Calculated properties

gaseous SiMe3(NCO) (name: (isocyanato)trimethylsilane) was studied in binary-encounter-Bethe (BEB) theory on Hartree-Fock orbitals with an ωB97M-V threshold (remark: this method missed its lab check), where its peak total electron-impact ionization cross section equals 15.5 Å².